DFT results

According to r2SCAN+rVV10, Tl₂PuSe₃ (thallium plutonium selenide) (C2/m, monoclinic) has a ΔHf of -1.05 eV per atom.
According to r2SCAN, the Mg-Hf-Cu compound Mg₃HfCu₈ (P3m1, trigonal) has a ΔHf of -0.14 eV per atom.
According to r2SCAN, Y3ScS4 (Cmmm) has a ΔHf of -2.21 eV per atom.
According to r2SCAN, Na2Cu2ZrSe4 (C2/m) has a ΔHf of -1.09 eV per atom.